First-principles data

formula & space group & case & functional & decomposition energy per N2 released [eV per molecule] & first-step weight loss due to N2 release [%] \\
\hline
hexagonal W2OsN & P-6m2 & species: N2 & r2SCAN meta-GGA & 2.23 & 2.4 \\